| Compound | Space group | Case | Theory | Remark | top zone-centre optical mode [cm⁻¹] |
|---|---|---|---|---|---|
| HfTi2N | Cmmm | - | PET-OMat-S (machine-learned potential) | without LO-TO splitting | 616 |
| PbBa<sub>2</sub>O<sub>4</sub> | Pbam | - | HSE06 | without LO-TO splitting | 536 |
| FeZrCa<sub>2</sub>O<sub>6</sub> | Fm-3m | using the Ba<sub>2</sub>ZrFeO<sub>6</sub> cell parameters | PET-OMat-S (machine-learned potential) | without LO-TO splitting | 634 |
| K<sub>4</sub>H<sub>3</sub>F | I4/mmm | at 3 GPa | r2SCAN | without LO-TO splitting | 748 |